Calculated properties

YGaAl₂N₄ [No. 47], on the lattice of YScAl2N4 by HSE03 -> theoretical E_g 2.42 eV
MgLa₂GeO₆ [No. 123] by WC -> theoretical E_g 2.98 eV
CrTi₄NbN₆ [No. 164], -1% uniaxial strain along [0001] by DFT (PBEsol) (remark: doubtful) -> total magnetic moment per atom 0.17 μB per atom
ReMn₂AlO₆ [No. 146] by PBE+U -> ΔE_f -2.27 eV/atom